Computed values

| Compound | Space group | Method | Density of electronic states at εF [per eV per atom] |
|---|---|---|---|
| SrLaPt8B2 | P6/mmm, no. 191 | r²SCAN | 0.31 |
| TaNb3Ru6 | P21/m | r²SCAN | 0.58 |
| MgNiPtGa | I-4m2 | r²SCAN | 0.29 |
| ZnSnBiSb | R3m | r2SCAN+rVV10 | 0.15 |